(010)-oriented β-Ga2O3 with a hydroxylated surface (terminal OH: 5.8 × 10¹⁴ cm⁻², bridging OH: 5.8 × 10¹⁴ cm⁻²), surface Ga atom (bonded to 5 O, and to Cl of the adsorbate; 1.7 Å below the adsorbate-free surface's top heavy atom) beside reacted HCl (split into Cl (on Ga) and H (on O)), coverage 0.73 per nm²; r2SCAN on r2SCAN+rVV10 geometries (remark: other products may be lower); ground-state q_Bader(Ga) 1.95 e; net Bader charge of the core-ionized gallium atom, core-hole charge included 2.33 e
IrSi (iridium monosilicide) in Pnma, added Ga atom, having taken the site of one Si, which it pushed off; DFT-r2SCAN; net Bader charge of gallium 0.63 e; μ(Ga) 0 μB; defect relaxation volume 15.8 Å3; nearest Ga–Si separation 2.37 angstrom; nearest Ga–Ir separation 2.43 angstrom
zinc-blende gallium monophosphide, Ga_i defect, charge +3, atom: Ga with 4 P at 2.38 Å and 6 Ga at 2.89 Å, part of the defect; DFT-r2SCAN; Ga Bader charge q (ground state) 0.83 e
wurtzite GaN in P63mc, Ca on Ga's site next to interstitial Li, charge 0; DFT-r2SCAN; average net Bader charge of 3 gallium atoms at a distance of 3.8 Å from the defect centre 1.57 e; Bader effective charge of an individual N atom at a distance of 4.3 Å from the defect center -1.63 e
4H-carborundum in P63mc, F_i-Ga_Si complex, 4H polytype, charge 0, on the Si site with 4 C at 1.89 to 1.90 Å, atom: Ga with 1 F at 1.83 Å, 3 C at 1.91 to 1.96 Å and 1 Si at 2.64 Å, part of the defect; DFT-r2SCAN; Ga Bader charge q (ground state) 1.36 e
amorphous LaAlO3 with one added Ga atom, charge +3, mean over cells' lowest sites; DFT-r2SCAN (remark: a learned potential made the glass); QB(Ga) 1.90 e; total spin moment M_tot 0.0 μB
TiN(100) (clean surface), Ga atom (bonded to Cl, and to Ti of the surface) of intact adsorbed GaCl3, coverage 0.86 per nm²; r2SCAN on r2SCAN+rVV10 geometries (remark: partly dissociated, with a bond stretched by over 18%; at best metastable, as a reacted form is lower); ground-state q_Bader(Ga) 0.69 e; net Bader charge of the core-ionized gallium atom, core-hole charge included 0.88 e; core-hole-induced increase in the adsorbate's Bader electron count (overestimates CT) 0.75
InGaZnO4 (amorphous, 6.9 surface OH per nm²), surface Ga atom (bonded to 4 O, and to O of the adsorbate; 1.1 Å below the adsorbate-free surface's top heavy atom) beside the adsorbed product of the step O-TiCl3* + H2O → O-TiCl2(OH)* + HCl (earlier: TiCl4 binds at O-H and loses Cl as HCl), coverage 0.86 per nm²; r2SCAN on r2SCAN+rVV10 geometries (remark: one small patch, and a learned potential made the glass; the surface is metastable, as it has a lower form; the product may have lower forms); ground-state q_Bader(Ga) 1.95 e; net Bader charge of the core-ionized gallium atom, core-hole charge included 2.36 e
NbC in Fm-3m, Ga on C's site; DFT-r2SCAN; net Bader charge of gallium -0.79 e; μ(Ga) 0 μB; defect relaxation volume 11.4 Å3; nearest Ga–Nb separation 2.44 angstrom
zinc-blende gallium monoarsenide, S_As-C_As complex, charge 0, atom: Ga with 1 C at 2.02 Å, 2 As at 2.49 Å and 1 S at 2.69 Å, 2.0 Å from the defect; DFT-r2SCAN; Ga Bader charge q (ground state) 0.87 e; Δq_Bader(Ga) relative to the pristine bulk 0.20 e
c-diindium trioxide, Hf_In-Ga_In complex, charge +1, on the In site with 6 O at 2.18 Å and the In site with 6 O at 2.13 to 2.23 Å, atom: Ga with 6 O at 2.03 to 2.13 Å, part of the defect; DFT-r2SCAN; Ga Bader charge q (ground state) 1.96 e
Re in P63/mmc, Ga migration by the vacancy mechanism, on Re's site, paired with a vacancy of Re; DFT-r2SCAN; Q_Bader(Ga), lowest-energy state 0.13 e; m_Ga, lowest-energy state 0 μB; relaxation volume Ω_rel of the lowest-energy state -5.0 Å3; minimum Ga-Re distance in the ground state 2.70 angstrom
monoclinic ZrO2 in P21/c, Ga on Zr's site next to Ga on Zr's site, charge -2, atom: Ga with 5 O at 1.92 to 2.06 Å, part of the defect; DFT-r2SCAN; Ga Bader charge q (ground state) 1.97 e
Ni2Si (dinickel silicide) in Pnma, added Ga atom, having taken the site of one Si, which it pushed off; DFT-r2SCAN; net Bader charge of gallium 0.45 e; μ(Ga) 0 μB; defect relaxation volume 20.5 Å3; nearest Ga–Ni separation 2.34 angstrom; nearest Ga–Si separation 2.64 angstrom
MoSi2 (moly disilicide) in I4/mmm, vacancy-mediated gallium diffusion, on Si's site, paired with a vacancy of Si; DFT-r2SCAN; Q_Bader(Ga), lowest-energy state 0.18 e; m_Ga, lowest-energy state 0 μB; relaxation volume Ω_rel of the lowest-energy state 0.2 Å3; minimum Ga-Si distance in the ground state 2.56 angstrom; minimum Ga-Mo distance in the ground state 2.60 angstrom